Task: estimate the r2SCAN+rVV10 result for (001)-oriented polar orthorhombic Hf<sub>0.5</sub>Zr<sub>0.5</sub>O<sub>2</sub> (space group Pca2_1) between short-circuited (110)-oriented molybdenum electrodes (8 cation planes thick, ordered alloy, bcc Mo strained to fit the film, single domain, polarization counted from cubic fluorite, with Ge in place of all the outermost cations at its top interface, polarized toward the top interface, planes counted from the interface that the polarization points away from) (remark: not checked against measurements; an interface reacted).
Answer: cation ⟨q<sub>Bader</sub>⟩ in cation layer 1 2.44 e, cation ⟨q<sub>Bader</sub>⟩ in cation layer 2 2.67 e, cation ⟨q<sub>Bader</sub>⟩ in cation layer 3 2.67 e, cation ⟨q<sub>Bader</sub>⟩ in cation layer 4 2.67 e, cation ⟨q<sub>Bader</sub>⟩ in cation layer 5 2.67 e and cation ⟨q<sub>Bader</sub>⟩ in cation layer 6 2.67 e